Simulation summary

When the recoil ejection of ZnF from the surface of (10-10) facet of wurtzite-structure ZnO, bare before replacement of O by 2 F at 0.7 nm⁻² (Zn at z_top − 1.36 Å (z_top = highest atom), ZnF kicked as one unit along the outward normal with its shared ligands, bonded to the surface via 2 Zn-O, 1 Zn-F and 1 F-Zn, A = 1.34 nm², T = 0 K, 8.314 eV recoil, single trajectory) is calculated with r²SCAN molecular dynamics, the force on ZnF at 13.54 fs (positive back toward the surface) is 3.33 eV/Å, the force on ZnF at 24.92 fs (positive back toward the surface) is 3.72 eV/Å, the force on ZnF at 40.88 fs (positive back toward the surface) is 3.40 eV/Å, the force on ZnF at 62.09 fs (positive back toward the surface) is 2.91 eV/Å, the force on ZnF at 88.87 fs (positive back toward the surface) is 1.37 eV/Å and the force on ZnF at 124.86 fs (positive back toward the surface) is 0.19 eV/Å.